An O atom (bonded to 1 In, 1 Ga and 1 Zn; 2.67 Å from the defect) at an O vacancy (charge +2; the missing O was bonded to 2 In and 2 Zn; nearest metals In at 2.2 Å, In at 2.4 Å, Zn at 2.7 Å, Zn at 2.9 Å and Zn at 3.1 Å) in melt-quenched amorphous InGaZnO4 (quench rate 270 K/ps) was studied in LAK on r²SCAN geometries (remark: such values missed their lab check; a learned potential made the glass), where its quadrupole coupling C_Q of ¹⁷O equals 5.56 MHz.

Within r²SCAN+rVV10, an N atom (in C3H10N, which has no bond to the surface; bonded to H and 3 C; donating an H bond to O) of reacted NMe3 (turned into C3H10N (with H from the slab, with no bond to the surface)) on a-SiO2 (4.1 OH/nm²) (coverage 0.69 per nm²) (remark: one small patch, and a learned potential made the glass; the surface is metastable, as it has a lower form; other products may be lower) is found to have a bond length N-H of 1.09 Å, a bond length N-C of 1.48 Å, a hydrogen-bond length from H to its acceptor (donated to O) of 1.54 Å and a height above the adsorbate-free surface's top heavy atom of -0.6 Å.